First-principles data

[r²SCAN+U] cubic Rb2ZrF6 (Fm-3m): magnetic moment = 0.00 μB per atom
[r²SCAN+rVV10] LaZrF7 (Pmmn): magnetic moment = 0.00 μB per atom
[DFT-r2SCAN] cubic Tl4Sb4O13 (F-43m) (remark: the magnetic order is undecided): magnetic moment = 0.10 μB per atom
[r²SCANh] hollandite TiO2 (I4/m): magnetic moment = 0.00 μB per atom
[DFT-r2SCAN] monoclinic NaPd3O6 (C2/m): magnetic moment = 0.00 μB per atom
[DFT-r2SCAN] trigonal Na2Al2Ti3O9 (P-3m1): magnetic moment = 0.12 μB per atom
[DFT-HSE06] orthorhombic Na2CuTaSe4 (Pma2): magnetic moment = 0.00 μB per atom
[DFT-PBE] tetragonal Ba4LaSbSe4 (P4/nmm): magnetic moment = 0.00 μB per atom
[r²SCAN+rVV10] tetragonal TaOF3 (I-4): magnetic moment = 0.00 μB per atom
[DFT-r2SCAN] tetragonal KLi4I5 (I-4): magnetic moment = 0.00 μB per atom
[optB86b-vdW] orthorhombic IrSBr (Pmmn): magnetic moment = 0.00 μB per atom
[DFT-HSE06] tetragonal BaCd2As2 (I4/mmm): magnetic moment = 0.00 μB per atom
[DFT-PBE] orthorhombic Hf3N4 (Cmc21): magnetic moment = 0.00 μB per atom
[DFT-r2SCAN] orthorhombic GdNiIr4 (Cmmm): magnetic moment = 0.57 μB per atom
[DFT-r2SCAN] cubic Zr8H9 (Fm-3m): magnetic moment = 0.00 μB per atom
[DFT-PBE] chalcopyrite BeSiAs2 (I-42d): magnetic moment = 0.00 μB per atom